4H-SiC (P63mc), B on Si's site next to C on Si's site, 4H polytype, charge 0, spin 1/2, on the quasi-cubic site of Si and the quasi-cubic site of Si, about C1 symmetry, nucleus: Si with 4 C at 1.88 to 1.92 Å, 4.31 Å from the atom with the most spin by HSE (remark: the isotropic part lacks core polarization) → A_iso(²⁹Si) -16.4 MHz, anisotropic HF interaction constant b for ²⁹Si (defined by A∥ = a + 2b) -2.56 MHz